Simulation summary

MgMnZn2Cl8, sheet by LDA => magnetic moment per atom 0.4 Bohr magnetons per atom
β-cesium chromium trichloride, (100)-oriented surface, t_film = 6.2 Å by r²SCAN (remark: not the ground state) => magnetic moment per atom 0.8 Bohr magnetons per atom
HfVN2 (P-6m2), (11-20)-oriented surface, t_film = 3.6 Å by LDA => magnetic moment per atom 0.3 Bohr magnetons per atom
tetrataenite (NiFe), (101)-oriented surface, t_film = 4.1 Å by r²SCAN => magnetic moment per atom 1.9 Bohr magnetons per atom